Zr₃Pd in Cmcm by r2SCAN meta-GGA => shear modulus G 31 GPa, E-modulus 86 GPa
Ba5Ir4VO18 in P1 by HSE06 hybrid DFT => calculated lowest direct bandgap 1.51 eV
Hf₃GaN in Cmcm by r2SCAN meta-GGA => magnetic moment per atom 0.0 μB per atom
SrPdCu in Imma by r2SCAN meta-GGA => atomic volume 19 Å³ per atom
1T-RhTe2 in P-3m1, (0001) surface by RPBE => hydrogen adsorption energy calculated with the RPBE functional 0.54 eV, RPBE adsorption energy of OH 0.89 eV, ΔE(*H) − ΔE(*OH) (GGA-RPBE) -0.35 eV
ThNbC₂ in R3̄m by r2SCAN meta-GGA => density 9.95 g/cm3, energy above the convex hull of competing phases 121 meV atom⁻¹, cohesive energy 7.32 eV per atom, density of states at the Fermi level 0.36 per eV per atom
(001) NaIn₃As₂Se₂ surface in P4̄m2 by r2SCAN+rVV10 (remark: may be polar) => γ_surf 0.9 J m-2
Cu2MgO3 in Pmmn by r2SCAN+rVV10 => largest atomic magnetic moment 0.57 μB, spontaneous magnetization 0.00 T, ferromagnetic stabilization energy relative to the lowest competing magnetic order -117 meV per magnetic atom [measured: ordered moment 0.32 μB (for Cu, very low temperature)]
CaHfSb₂ in R3̄m by r2SCAN+rVV10 => shear modulus G 37 GPa, E-modulus 92 GPa
Bi₂Te₂Se in R3̄m by HSE06+D3 => atomic volume 31 Å³ per atom
Nb₂NiSe₅ in Cmcm by r2SCAN+rVV10 => density 6.02 g/cm3, energy above the convex hull of competing phases 20 meV atom⁻¹, cohesive energy 4.84 eV per atom, density of states at the Fermi level 0.20 per eV per atom
(0001) magnesium zirconium trioxide surface in R3̄ by r2SCAN+rVV10 => ionization energy 6.1 eV